First-principles data

Calculations on molybdenum at the tungsten position (site 1 of 2) in W2VSnS8 (Cm) (on 1 of 4 sublattice sites) with rVV10 yield a lattice constant a of 24.84 Å, a lattice constant b of 3.308 Å, a lattice constant c of 5.975 Å, a mean distance from the doped site to its 6 nearest neighbours of 2.468 Å and a change in volume per atom of -0.041 %. With r2SCAN meta-GGA, we obtain for Mg6VFeO8 (P4/mmm) a lattice constant a of 4.220 Å and a lattice constant c of 8.548 Å. With r2SCAN meta-GGA, we obtain for MgCd6S3Te4 (R3m) a lattice constant a of 4.418 Å and a lattice constant c of 75.96 Å. With r2SCAN meta-GGA, we obtain for Ru3Ni (P-6m2) a lattice constant a of 2.677 Å, a lattice constant c of 8.308 Å, a density of 11.65 g/cm³, a mean distance to the nearest neighbour of 2.579 Å and a shortest distance between two atoms of 2.570 Å.